Computed values

La3Ir2 (P-3m1) by r2SCAN meta-GGA => σ$_{abs}$/V for a small spherical nanoparticle in water at λ = 400–700 nm 11 μm²/μm³, σ$_{abs}$/V for a small spherical nanoparticle in water at λ = 700–1350 nm 9.3 μm²/μm³
MgPd3In3 (R-3m) by r2SCAN meta-GGA (remark: metallic, and in good metals electrons carry most of the heat) => bulk/shear modulus ratio 2.92, speed of sound (longitudinal) 4.24 km/s, transverse elastic wave velocity v$_{t}$ 2.06 km/s, average elastic wave velocity v$_{m}$ 2.31 km/s, Debye temperature 258 K, minimal lattice thermal conductivity (k$_{min}$) 0.65 W m-1 K-1
In4 Mg7 Sr3 (C2/m, monoclinic) by r2SCAN meta-GGA => stiffness coefficient c$_{11}$ 71.9 GPa, stiffness coefficient c$_{12}$ 17.9 GPa, stiffness coefficient c$_{13}$ 14.8 GPa, stiffness coefficient c$_{22}$ 78.2 GPa, stiffness coefficient c$_{23}$ 25.7 GPa, stiffness coefficient c$_{33}$ 58.1 GPa
Ba1 Mn2 O8 P2 (I4$_{1}$/acd, tetragonal) by r2SCAN+U shifted to the HSE06 gap => index of refraction at 589 nm for light polarized perpendicular to the c-axis 1.78, n$_{c}$(589 nm) 1.76
Ca1 Pt2 Si2 Zn1 (P$\bar{3}$m1, trigonal) by r2SCAN meta-GGA => platinum 5d occupation number per atom 9.1, barycentre of the filled part of the Pt 5d band referenced to the Fermi energy -4.33 eV, zinc 3d occupation number per atom 10, barycentre of the filled part of the Zn 3d band referenced to the Fermi energy -8.06 eV, silicon 3p occupation number per atom 3.3, barycentre of the filled part of the Si 3p band referenced to the Fermi energy -4.04 eV
Ti5TaAl4 (P4/mmm) by r2SCAN meta-GGA => DOS at E$_{F}$ with SOC 0.61 per eV per atom, cohesive energy E$_{c}$ including the spin-orbit interaction 4.81 eV per atom
Ag1 Ce2 Cs3 Se6 (C2/m, monoclinic) by r2SCAN+rVV10 shifted to the HSE06 gap => n (λ = 589 nm, E at 4° to a) 1.84, refractive index for 589 nm light polarised parallel to the b-axis 1.97, refractive index at 589 nm nearly normal to the ab plane 2.49
Pd5 Pt1 Sc2 (Pbam, orthorhombic) by r2SCAN meta-GGA => plasma frequency ω$_{p}$ 4.34 eV, root-mean-square Fermi velocity 4.20 ×10⁵ m/s, ρ$_{0}$ × λ 12.6 ×10⁻¹⁶ Ω m², min. plasma freq. 4.02 eV, Drude plasma energy (maximum over directions) 4.55 eV, resistivity scaling figure of merit ρλ for the best axis 11.7 ×10⁻¹⁶ Ω m²
YNiRh2Si2 (Imma) by r2SCAN meta-GGA => average volume of yttrium atoms by Bader partitioning 14.7 Å3, average volume of nickel atoms by Bader partitioning 13.4 Å3, average volume of rhodium atoms by Bader partitioning 18.8 Å3, average volume of silicon atoms by Bader partitioning 12.2 Å3
Nb2Ni2Al (Cmmm) by r2SCAN meta-GGA (remark: metallic, and in good metals electrons carry most of the heat) => bulk/shear modulus ratio 2.54, speed of sound (longitudinal) 6.05 km/s, transverse elastic wave velocity v$_{t}$ 3.07 km/s, average elastic wave velocity v$_{m}$ 3.44 km/s, Debye temperature 423 K, minimal lattice thermal conductivity (k$_{min}$) 1.2 W m-1 K-1
Br8 In3 K3 Mn1 (R$\bar{3}$m, rhombohedral) by HSE06 hybrid DFT => max abs(m) in Mn atomic spheres 4.60 Bohr magnetons
Cu2 Mg1 Sr2 (P4/mbm, tetragonal) by r2SCAN meta-GGA => electronic DOS at the Fermi energy 0.62 per eV per atom
Ba1 Nd2 O5 Pt1 (P4/mbm, tetragonal) by r2SCAN shifted to the HSE06 gap (remark: 4f levels left out) => photon energy at which the direct absorption coefficient reaches 1 μm⁻¹ 3.95 eV, calculated blueshift of the absorption onset from the bandgap 0.18 eV, photon energy at which the direct absorption coefficient reaches 10 μm⁻¹ 4.25 eV, direct absorption coefficient at 589 nm 0.00 per μm, photovoltaic efficiency limit of a 0.5 μm film from direct optical transitions 0.0 %
Ge1 Nb1 Ni1 (I4/mmm, tetragonal) by r2SCAN meta-GGA => plasma frequency ω$_{p}$ 2.55 eV, root-mean-square Fermi velocity 3.37 ×10⁵ m/s, ρ$_{0}$ × λ 27.2 ×10⁻¹⁶ Ω m², min. plasma freq. 2.25 eV, Drude plasma energy (maximum over directions) 3.05 eV, resistivity scaling figure of merit ρλ for the best axis 20.0 ×10⁻¹⁶ Ω m²
La3InSe2 (Immm) by r2SCAN+rVV10 => lanthanum 5d occupation number per atom 2.1, barycentre of the filled part of the La 5d band referenced to the Fermi energy -2.43 eV, lanthanum 4f occupation number per atom 0.1, barycentre of the filled part of the La 4f band referenced to the Fermi energy -2.03 eV, indium 5s occupation number per atom 1.2, barycentre of the filled part of the In 5s band referenced to the Fermi energy -5.03 eV
Ag1 Ba8 Bi5 (I$\bar{4}$, tetragonal) by r2SCAN+rVV10 => electric field gradient V$_{zz}$ at Ag -0.61 ×10²¹ V/m², EFG asymmetry (Ag) 0.00
HfZnAl (Imma) by r2SCAN meta-GGA => shortest Zn–Zn bond length 2.58 Å, nearest-neighbour bond length d(Zn–Al) 2.60 Å, nearest-neighbour bond length d(Hf–Al) 3.03 Å
Nb1 W1 (Fd$\bar{3}$m, cubic) by r2SCAN meta-GGA => ε″ (interband, 3 eV) 21, ε″ (interband, 5 eV) 23
Al3 Y4 Zn1 (P4/mmm, tetragonal) by r2SCAN meta-GGA => stiffness coefficient c$_{11}$ 93.2 GPa, stiffness coefficient c$_{12}$ 45.3 GPa, stiffness coefficient c$_{13}$ 60.6 GPa, stiffness coefficient c$_{33}$ 77.8 GPa, stiffness coefficient c$_{44}$ 67.9 GPa, stiffness coefficient c$_{66}$ 67.6 GPa
Ag2MnAlSe4 (I-4) by r2SCAN+rVV10 => Mn local moment 4.04 Bohr magnetons, Se local moment -0.06 Bohr magnetons
C$_{11}$H$_{12}$ClO$_{4}$P (P$\bar{1}$, triclinic) by r2SCAN+rVV10 => electron DOS mass m$_{de}$ 6.1 m_e, N$_{c}$ at 300 K 3.8e+20 cm⁻³, energy separation to the next conduction band 0.17 eV, hole effective mass 13 m_e, hole DOS effective mass 11 m_e, N$_{V}$ (300 K) 9.6e+20 cm⁻³
Mg3Ni2Sn3 (Cmcm) by r2SCAN meta-GGA => σ$_{abs}$/V for a small spherical nanoparticle in water at λ = 400–700 nm 14 μm²/μm³, σ$_{abs}$/V for a small spherical nanoparticle in water at λ = 700–1350 nm 5.4 μm²/μm³
SrRhPdBi2 (P21/m) by r2SCAN+rVV10 => electric field gradient V$_{zz}$ at Pd -1.54 ×10²¹ V/m², EFG asymmetry (Pd) 0.81, abs(C$_{Q}$) for Pd 24.6 MHz, frequency of the uppermost Pd NQR line 6.73 MHz
Ca1 Cu1 O2 (Cmmm, orthorhombic) by r2SCAN meta-GGA => stiffness coefficient c$_{11}$ 355 GPa, stiffness coefficient c$_{12}$ 87.8 GPa, stiffness coefficient c$_{13}$ 34.8 GPa, stiffness coefficient c$_{22}$ 373 GPa, stiffness coefficient c$_{23}$ 23.0 GPa, stiffness coefficient c$_{33}$ 199 GPa